Computed values

hybrid DFT (HSE06) run on CrMoB4 (P6/mmm) finished: density of states N(E) averaged over approximately EF ± 0.4 eV = 0.242 states/eV per atom, spin polarisation near the Fermi level = 16.76 %, highest spin magnetic moment among all atomic sites = 2.539 μB
DFT (PBEsol) run on Ni2SSe (P42/mcm) finished: density of states N(E) averaged over approximately EF ± 0.4 eV = 0.728 states/eV per atom, E − E(P-4m2 ordering) = -2.749 meV/atom
DFT (PBEsol) run on CoCu6Al7 (P2/m), +1.5% biaxial strain in the (001) plane (remark: doubtful: the k-mesh, or the interpolation on it, may be too coarse) finished: density of states N(E) averaged over approximately EF ± 0.4 eV = 0.270 states/eV per atom
DFT (PBEsol) run on Cu3IrIn8 (Pm-3m), at 4.5 GPa (remark: doubtful) finished: density of states N(E) averaged over approximately EF ± 0.4 eV = 0.400 states/eV per atom
MS0 run on CoPt3 (C2/m), spins up-up-down finished: density of states N(E) averaged over approximately EF ± 0.4 eV = 0.847 states/eV per atom, spin polarisation near the Fermi level = -3.04 %, highest spin magnetic moment among all atomic sites = 2.244 μB, energy relative to the state initialized with parallel spins = 18.51 meV per Co atom [experimental value: CoPt3 (Cu3Au type, Pm-3m): ordered moment = 1.64 μB (for Co, atomically ordered)]
DFT (r2SCAN) run on Mn3P (I-4), -1.6% uniaxial strain along [001] finished: density of states N(E) averaged over approximately EF ± 0.4 eV = 0.576 states/eV per atom, spin polarisation near the Fermi level = -18.17 %, highest spin magnetic moment among all atomic sites = 3.407 μB
HSEsol run on MnFe8Co3Pt4 (P4mm) finished: density of states N(E) averaged over approximately EF ± 0.4 eV = 0.338 states/eV per atom, spin polarisation near the Fermi level = -43.40 %, highest spin magnetic moment among all atomic sites = 3.461 μB
PBEsol+SOC run on PtSi (Pmmn) finished: density of states N(E) averaged over approximately EF ± 0.4 eV = 0.258 states/eV per atom
MS1 run on Zr4S2Se5Te (P3m1) finished: density of states N(E) averaged over approximately EF ± 0.4 eV = 0.196 states/eV per atom
hybrid DFT (HSE06) run on SrMnNiGa2 (C2) finished: density of states N(E) averaged over approximately EF ± 0.4 eV = 0.386 states/eV per atom, spin polarisation near the Fermi level = 4.45 %, highest spin magnetic moment among all atomic sites = 3.953 μB
DFT (PBEsol) run on Nb3Mo13 (Amm2), at 20 GPa finished: density of states N(E) averaged over approximately EF ± 0.4 eV = 0.537 states/eV per atom
DFT (PBEsol) run on In3BiO7 (Cmcm) finished: density of states N(E) averaged over approximately EF ± 0.4 eV = 0.221 states/eV per atom